First-principles data

PBEsol run on Al4NPSbAs (I-4, no. 82) finished: elastic Debye temperature = 432.9 K
PET-MAD-S 1.6 (machine-learned potential) run on tungsten titanium zirconium sulfide WTiZr2S8 (C2/m, no. 12) finished: elastic Debye temperature = 314.7 K
PET-OMAD-S (machine-learned potential) run on In3Ga2AlP6 (C222) finished: elastic Debye temperature = 333.8 K
PBEsol run on lanthanum niobium selenide LaNbSe4 (P2/c, no. 13) finished: elastic Debye temperature = 198.6 K
HSE06 run on BeCdGe2P4 (I-4, no. 82) finished: elastic Debye temperature = 436.9 K
PBEsol run on nickel zinc arsenide NiZnAs (F-43m, no. 216) finished: elastic Debye temperature = 282.8 K
HSE06 run on KSeAsS (Cc, no. 9) finished: elastic Debye temperature = 121.6 K
PBEsol run on lithium thallium sulfide LiTlS (P3m1, no. 156) finished: elastic Debye temperature = 132.5 K
PET-MAD-S 1.6 (machine-learned potential) run on yttrium aluminum indium fluoride YAlIn2F8 (P-1, no. 2) finished: elastic Debye temperature = 271.1 K
PBEsol run on SrZrP2O8 (P-3m1, no. 164) finished: elastic Debye temperature = 472.4 K
HSE06 run on BaCoSiO6 (P312, no. 149) (remark: not the ground state) finished: elastic Debye temperature = 426.6 K
LDA run on InSb2O4Br (P4/mmm, no. 123) finished: elastic Debye temperature = 350.5 K
PBEsol run on Ti2MoSi (Ama2) finished: elastic Debye temperature = 477.4 K
r2SCAN run on MoP2 (molybdenum diphosphide) (C2/m, no. 12) finished: elastic Debye temperature = 617.6 K
PBEsol run on orthorhombic CaCl2 (Pnnm) finished: elastic Debye temperature = 256.4 K
PBEsol run on Sn2SiGe3 (P3m1, no. 156) finished: elastic Debye temperature = 291.8 K